With RPBE//rev-vdW-DF2, we obtain for the reaction PtCl2(CO)2(g) + 2 SiH3N(CH3)2(g) → PtSi(s) + 2 CH3NCH2(g) + SiCl2(g) + 2 CO(g) + 4 H2(g) (remark: this method missed its lab check, putting depositions too far uphill) a ΔE_el for the reaction of 2.24 eV, a Gibbs free energy of reaction at 200 °C and 1 bar partial pressure of each gas of -2.10 eV, a Gibbs free energy of reaction at 300 °C and 1 bar partial pressure of each gas of -2.88 eV and a Gibbs free energy of reaction at 400 °C and 1 bar partial pressure of each gas of -3.66 eV. Calculations on the reaction Nb(CH3O)5(g) + 4 SiH3Cl(g) → NbSi2(s) + 2 SiCl2(g) + 5 CO(g) + 27/2 H2(g) with optB88-vdW//rev-vdW-DF2 (remark: this method missed its lab check, putting depositions too far uphill) yield a ΔE_el for the reaction of 12.16 eV, a Gibbs free energy of reaction at 200 °C and 1 bar partial pressure of each gas of 0.72 eV, a Gibbs free energy of reaction at 300 °C and 1 bar partial pressure of each gas of -1.22 eV and a Gibbs free energy of reaction at 400 °C and 1 bar partial pressure of each gas of -3.18 eV. Calculations on the reaction Mo(PF3)6(g) + 2 SiH2I2(g) → MoSi2(s) + 6 PF3(g) + 4 HI(g) with RPBE//rev-vdW-DF2 (remark: this method missed its lab check, putting depositions too far uphill) yield a ΔE_el for the reaction of 2.90 eV, a Gibbs free energy of reaction at 200 °C and 1 bar partial pressure of each gas of -2.68 eV, a Gibbs free energy of reaction at 300 °C and 1 bar partial pressure of each gas of -3.72 eV and a Gibbs free energy of reaction at 400 °C and 1 bar partial pressure of each gas of -4.74 eV. With optB88-vdW//rev-vdW-DF2, we obtain for the reaction MoOCl4(g) + 2 chd(g) → Mo(s) + 2 C6H6(g) + 1/2 O2(g) + 4 HCl(g) (chd: 1,3-cyclohexadiene) (remark: this method missed its lab check, putting depositions too far uphill) a ΔE_el for the reaction of 3.09 eV, a Gibbs free energy of reaction at 200 °C and 1 bar partial pressure of each gas of 0.54 eV, a Gibbs free energy of reaction at 300 °C and 1 bar partial pressure of each gas of 0.09 eV and a Gibbs free energy of reaction at 400 °C and 1 bar partial pressure of each gas of -0.36 eV. Calculations on the reaction IrH(PF3)4(g) + 23/2 H2(g) → Ir(s) + 4 PH3(g) + 12 HF(g) with RPBE//rev-vdW-DF2 (remark: this method missed its lab check, putting depositions too far uphill) yield a ΔE_el for the reaction of 5.78 eV, a Gibbs free energy of reaction at 200 °C and 1 bar partial pressure of each gas of 2.91 eV, a Gibbs free energy of reaction at 300 °C and 1 bar partial pressure of each gas of 2.15 eV and a Gibbs free energy of reaction at 400 °C and 1 bar partial pressure of each gas of 1.43 eV. Calculations on the reaction IrH(PF3)4(g) + Al(CH3)3(g) → IrAl(s) + 4 PF3(g) + C2H6(g) + CH4(g) with optB88-vdW//rev-vdW-DF2 (remark: this method missed its lab check, putting depositions too far uphill) yield a ΔE_el for the reaction of -1.03 eV, a Gibbs free energy of reaction at 200 °C and 1 bar partial pressure of each gas of -3.68 eV, a Gibbs free energy of reaction at 300 °C and 1 bar partial pressure of each gas of -4.21 eV and a Gibbs free energy of reaction at 400 °C and 1 bar partial pressure of each gas of -4.72 eV. Calculations on the reaction Rh(acac)(cod)(g) + 67/2 H2O2(g) → Rh(s) + 13 CO2(g) + 43 H2O(g) (acac: acetylacetonate, cod: 1,5-cyclooctadiene) with optB88-vdW//rev-vdW-DF2 (remark: this method missed its lab check, putting depositions too far uphill) yield a ΔE_el for the reaction of -102.74 eV, a Gibbs free energy of reaction at 200 °C and 1 bar partial pressure of each gas of -117.70 eV, a Gibbs free energy of reaction at 300 °C and 1 bar partial pressure of each gas of -120.64 eV and a Gibbs free energy of reaction at 400 °C and 1 bar partial pressure of each gas of -123.51 eV. Calculations on the reaction 1/2 [RuF5]2(g) + 5/2 HCOOH(g) → Ru(s) + 5/2 CO2(g) + 5 HF(g) with optB88-vdW//rev-vdW-DF2 (remark: this method missed its lab check, putting depositions too far uphill) yield a ΔE_el for the reaction of -3.14 eV, a Gibbs free energy of reaction at 200 °C and 1 bar partial pressure of each gas of -6.15 eV, a Gibbs free energy of reaction at 300 °C and 1 bar partial pressure of each gas of -6.74 eV and a Gibbs free energy of reaction at 400 °C and 1 bar partial pressure of each gas of -7.33 eV. With RPBE//rev-vdW-DF2, we obtain for the reaction 5/4 Mo3Si(s) + MoF5(g) → 19/4 Mo(s) + 5/4 SiF4(g) (remark: this method missed its lab check, putting depositions too far uphill) a ΔE_el for the reaction of -3.56 eV, a Gibbs free energy of reaction at 200 °C and 1 bar partial pressure of each gas of -3.46 eV, a Gibbs free energy of reaction at 300 °C and 1 bar partial pressure of each gas of -3.45 eV and a Gibbs free energy of reaction at 400 °C and 1 bar partial pressure of each gas of -3.43 eV. With r²SCAN+rVV10//rev-vdW-DF2, we obtain for the reaction Co(iPr-dad)2(g) + 2 SiH3CH3(g) → CoSi2(s) + 8/3 CH3CCH(g) + 2 CH3CN(g) + 2 C2H4(g) + 2 HCN(g) + 26/3 H2(g) (iPr-dad: 1,4-diisopropyl-1,4-diazabutadiene) (remark: this method missed its lab check, putting depositions too far uphill) a ΔE_el for the reaction of 14.23 eV, a Gibbs free energy of reaction at 200 °C and 1 bar partial pressure of each gas of 2.37 eV, a Gibbs free energy of reaction at 300 °C and 1 bar partial pressure of each gas of 0.31 eV and a Gibbs free energy of reaction at 400 °C and 1 bar partial pressure of each gas of -1.77 eV. With optB88-vdW//rev-vdW-DF2, we obtain for the reaction Co(EtCp)2(g) + 3 AlH(CH3)2(g) → CoAl(s) + 2 Al(CH3)3(g) + 7/2 CH2CHCCH(g) + 7/2 H2(g) (remark: this method missed its lab check, putting depositions too far uphill) a ΔE_el for the reaction of 6.89 eV, a Gibbs free energy of reaction at 200 °C and 1 bar partial pressure of each gas of 2.53 eV, a Gibbs free energy of reaction at 300 °C and 1 bar partial pressure of each gas of 1.76 eV and a Gibbs free energy of reaction at 400 °C and 1 bar partial pressure of each gas of 0.98 eV. Calculations on the reaction RuH2(PF3)4(g) + 3/2 [Al(CH3)2Cl]2(g) + 1/2 H2(g) → RuAl(s) + 2 Al(CH3)3(g) + 4 PF3(g) + 3 HCl(g) with rev-vdW-DF2 (remark: this method missed its lab check, putting depositions too far uphill) yield a ΔE_el for the reaction of 6.38 eV, a Gibbs free energy of reaction at 200 °C and 1 bar partial pressure of each gas of 1.52 eV, a Gibbs free energy of reaction at 300 °C and 1 bar partial pressure of each gas of 0.59 eV and a Gibbs free energy of reaction at 400 °C and 1 bar partial pressure of each gas of -0.32 eV. With optB88-vdW//rev-vdW-DF2, we obtain for the reaction 56/9 Al3Sc(s) + Sc(Me-amd)Cp2(g) → 14/3 Al4C3(s) + 47/9 ScH2(s) + 2 ScN(s) + 77/18 H2(g) (Me-amd: N,N'-dimethylacetamidinate) (remark: this method missed its lab check, putting depositions too far uphill) a ΔE_el for the reaction of -13.52 eV, a Gibbs free energy of reaction at 200 °C and 1 bar partial pressure of each gas of -15.96 eV, a Gibbs free energy of reaction at 300 °C and 1 bar partial pressure of each gas of -16.01 eV and a Gibbs free energy of reaction at 400 °C and 1 bar partial pressure of each gas of -16.07 eV. With rev-vdW-DF2, we obtain for the reaction Mo(s) + MoO2Cl2(g) → MoCl2(s) + MoO2(s) (remark: this method missed its lab check, putting depositions too far uphill) a ΔE_el for the reaction of -2.43 eV, a Gibbs free energy of reaction at 200 °C and 1 bar partial pressure of each gas of -1.24 eV, a Gibbs free energy of reaction at 300 °C and 1 bar partial pressure of each gas of -1.00 eV and a Gibbs free energy of reaction at 400 °C and 1 bar partial pressure of each gas of -0.77 eV. Calculations on the reaction [Al(N(CH3)2)3]2(g) + 1/2 [RhCl3]2(g) → RhAl(s) + AlCl3(g) + 6 CH3NCH2(g) + 3 H2(g) with optB88-vdW//rev-vdW-DF2 (remark: this method missed its lab check, putting depositions too far uphill) yield a ΔE_el for the reaction of 4.14 eV, a Gibbs free energy of reaction at 200 °C and 1 bar partial pressure of each gas of -3.24 eV, a Gibbs free energy of reaction at 300 °C and 1 bar partial pressure of each gas of -4.54 eV and a Gibbs free energy of reaction at 400 °C and 1 bar partial pressure of each gas of -5.84 eV. With rev-vdW-DF2, we obtain for the reaction Ir(acac)(CO)2(g) → Ir(s) + 13/4 C(s) + 2 CO2(g) + 7/4 CH4(g) (acac: acetylacetonate) (remark: this method missed its lab check, putting depositions too far uphill) a ΔE_el for the reaction of -2.57 eV, a Gibbs free energy of reaction at 200 °C and 1 bar partial pressure of each gas of -4.21 eV, a Gibbs free energy of reaction at 300 °C and 1 bar partial pressure of each gas of -4.52 eV and a Gibbs free energy of reaction at 400 °C and 1 bar partial pressure of each gas of -4.82 eV. With optB88-vdW//rev-vdW-DF2, we obtain for the reaction Ta(N(CH3)2)5(g) + 3 Al(CH3)3(g) → Al3Ta(s) + 5 CH3NCH2(g) + 2 C2H6(g) + 5 CH4(g) (remark: this method missed its lab check, putting depositions too far uphill) a ΔE_el for the reaction of 1.89 eV, a Gibbs free energy of reaction at 200 °C and 1 bar partial pressure of each gas of -3.05 eV, a Gibbs free energy of reaction at 300 °C and 1 bar partial pressure of each gas of -4.02 eV and a Gibbs free energy of reaction at 400 °C and 1 bar partial pressure of each gas of -4.96 eV. Calculations on the reaction Ni(acac)2(g) + 2 SiH3N(CH3)2(g) → NiSi2(s) + 2 CH3NCH2(g) + 3 C2H2(g) + 4 CO(g) + 8 H2(g) (acac: acetylacetonate) with RPBE//rev-vdW-DF2 (remark: this method missed its lab check, putting depositions too far uphill) yield a ΔE_el for the reaction of 13.05 eV, a Gibbs free energy of reaction at 200 °C and 1 bar partial pressure of each gas of 1.84 eV, a Gibbs free energy of reaction at 300 °C and 1 bar partial pressure of each gas of -0.10 eV and a Gibbs free energy of reaction at 400 °C and 1 bar partial pressure of each gas of -2.06 eV. Calculations on the reaction 19/6 NiAl(s) + NiCl2(g) → 5/6 Ni5Al3(s) + 2/3 AlCl3(s) with optB88-vdW//rev-vdW-DF2 (remark: this method missed its lab check, putting depositions too far uphill) yield a ΔE_el for the reaction of -4.05 eV, a Gibbs free energy of reaction at 200 °C and 1 bar partial pressure of each gas of -2.97 eV, a Gibbs free energy of reaction at 300 °C and 1 bar partial pressure of each gas of -2.76 eV and a Gibbs free energy of reaction at 400 °C and 1 bar partial pressure of each gas of -2.55 eV. With r²SCAN+rVV10//rev-vdW-DF2, we obtain for the reaction 15/2 Cu(s) + Si2H6(g) → 1/2 Cu15Si4(s) + 3 H2(g) (remark: not checked against measurements) a ΔE_el for the reaction of -1.32 eV, a Gibbs free energy of reaction at 200 °C and 1 bar partial pressure of each gas of -2.47 eV, a Gibbs free energy of reaction at 300 °C and 1 bar partial pressure of each gas of -2.68 eV and a Gibbs free energy of reaction at 400 °C and 1 bar partial pressure of each gas of -2.89 eV. Calculations on the reaction WOF4(g) + 4 SiH3CH3(g) → WSi2(s) + 2 SiF2(g) + CO(g) + 15/2 H2(g) + 3 CH3(g) with rev-vdW-DF2 (remark: this method missed its lab check, putting depositions too far uphill) yield a ΔE_el for the reaction of 7.69 eV, a Gibbs free energy of reaction at 200 °C and 1 bar partial pressure of each gas of 1.64 eV, a Gibbs free energy of reaction at 300 °C and 1 bar partial pressure of each gas of 0.57 eV and a Gibbs free energy of reaction at 400 °C and 1 bar partial pressure of each gas of -0.51 eV. Calculations on the reaction 3/2 RuSi(s) + Ru(tmm)(CO)3(g) → 3/2 SiO2(s) + 5/2 Ru(s) + 11/2 C(s) + 3/2 CH4(g) (tmm: trimethylenemethane) with RPBE//rev-vdW-DF2 (remark: this method missed its lab check, putting depositions too far uphill) yield a ΔE_el for the reaction of -6.60 eV, a Gibbs free energy of reaction at 200 °C and 1 bar partial pressure of each gas of -6.11 eV, a Gibbs free energy of reaction at 300 °C and 1 bar partial pressure of each gas of -6.01 eV and a Gibbs free energy of reaction at 400 °C and 1 bar partial pressure of each gas of -5.91 eV. With RPBE//rev-vdW-DF2, we obtain for the reaction 3/2 [Al(N(CH3)2)3]2(g) + Ni(CH2CHCH2)2(g) + 5/2 H2(g) → NiAl(s) + 2 Al(CH2CHCH2)(N(CH3)2)2(g) + 5 HN(CH3)2(g) (remark: this method missed its lab check, putting depositions too far uphill) a ΔE_el for the reaction of -0.25 eV, a Gibbs free energy of reaction at 200 °C and 1 bar partial pressure of each gas of -2.44 eV, a Gibbs free energy of reaction at 300 °C and 1 bar partial pressure of each gas of -2.97 eV and a Gibbs free energy of reaction at 400 °C and 1 bar partial pressure of each gas of -3.48 eV. With r²SCAN+rVV10//rev-vdW-DF2, we obtain for the reaction 2 Ru(C6H6)(chd)(g) + 3 SiH4(g) → Ru2Si3(s) + 2 C6H6(g) + 6 C2H2(g) + 8 H2(g) (chd: 1,3-cyclohexadiene) (remark: this method missed its lab check, putting depositions too far uphill) a ΔE_el for the reaction of 9.47 eV, a Gibbs free energy of reaction at 200 °C and 1 bar partial pressure of each gas of 0.85 eV, a Gibbs free energy of reaction at 300 °C and 1 bar partial pressure of each gas of -0.70 eV and a Gibbs free energy of reaction at 400 °C and 1 bar partial pressure of each gas of -2.28 eV.